{"compound": "SnPb3S4", "space_group": "Pm-3m", "method": "r2SCAN", "remark": "doubtful: the cell and its end members may not have kept one structure", "mixing energy relative to PbS and SnS in the Fm-3m structure [meV per atom]": 5.894}